{"formula": "LiPr2Ni2 (100) surface", "sg": "P4/mbm", "case": "ISPIN = 1", "xc": "DFT-r2SCAN", "work function [eV]": 2.8}
{"formula": "Na2Sc3Au4 (001) surface", "sg": "I4/mmm", "xc": "r2SCAN+rVV10", "work function [eV]": 2.8}
{"formula": "NaCa2Cu2Si2 (001) surface", "sg": "Immm", "xc": "DFT-r2SCAN", "work function [eV]": 2.8}
{"formula": "Au5Ga (11-20) surface", "sg": "P63/mcm", "xc": "DFT-r2SCAN", "work function [eV]": 5.1}
{"formula": "B2 HfRu (100) surface", "xc": "DFT-PBE", "work function [eV]": 3.4}
{"formula": "La2PdZn (110) surface", "sg": "Fm-3m", "xc": "DFT-r2SCAN", "work function [eV]": 2.7}
{"formula": "ScNi (111) surface", "sg": "Pm-3m", "case": "ISPIN = 1", "xc": "DFT-r2SCAN", "work function [eV]": 3.3}
{"formula": "ThTe", "sg": "Pm-3m", "case": "(100) surface", "xc": "DFT-PBE", "work function [eV]": 4.3}
{"formula": "hcp Al (10-10) surface", "sg": "P63/mmc", "xc": "DFT-r2SCAN", "work function [eV]": 4.2, "observed": "Al (Fm-3m): work function = 4.2 eV (average value)"}
{"formula": "MgAu2 (110) surface", "sg": "I4/mmm", "xc": "DFT-r2SCAN", "work function [eV]": 4.4}
{"formula": "HfSi2 (100) surface", "sg": "Cmmm", "xc": "DFT-r2SCAN", "work function [eV]": 4.3, "observed": "HfSi2 (Cmcm): work function = 4.51 eV (298 K)"}
{"formula": "ScCu3 (112) surface", "sg": "I4/mmm", "xc": "DFT-r2SCAN", "work function [eV]": 3.9}